When intermetallic Er3Cu4Sn4 (space group Immm) is calculated with r²SCAN, the Fermi-level density of states is 0.19 per eV per atom. We ran r²SCAN on LaIrGaN (space group P4/nmm) and found that its Fermi-level density of states is 0.34 per eV per atom.